DFT results

With rev-vdW-DF2, we obtain for the band of the N-H stretch of hydrogen-bonded NH2 bonded to Si (the lower in wavenumber of 2 such; one mode per cell) at the reacting site after the step N-HfCl(NH2)2* + NH3 → N-Hf(NH2)3* + HCl (earlier: HfCl4 binds at N-H and loses Cl as HCl, then NH3 replaces the grafted group's Cl with NH2, releasing HCl (twice)) on β-Si₃N₄(0001) with NH₂ and NH coverages of 6.0 and 6.0 nm⁻² (1.5 nm² cell) (remark: not checked against measurements; the product may have lower forms) an infrared intensity per cell for polarization perpendicular to the surface of 100 km/mol.